Calculated properties

Task: estimate the PBEsol+DMFT result for BaFeCoO6 in P312 (at 1.5 GPa).
Answer: maximum long-time d-shell magnetic moment in the paramagnetic phase 2.657 μ_B and maximum instantaneous local moment of a d shell 2.965 μ_B